Computed values

Formula & Symmetry & System & Theory & mid-gap defect formation enthalpy ΔHf(V_O) under extreme oxygen-poor growth conditions [eV] \\
\hline
Ac3AlO6 & Cmc21 & O vacancy & the study of a defect (r2SCAN, against HSE06's band edges) & -1.34 \\
AcTaO4 & P2_1/c & O vacancy (VO) & the study of a defect (r2SCAN, against HSE06's band edges, with one trapped carrier's self-interaction removed) & -1.88 \\
LaTa5O14 & Pmma & O vacancy (VO) & the study of a defect (r2SCAN, against HSE06's band edges) & -2.71 \\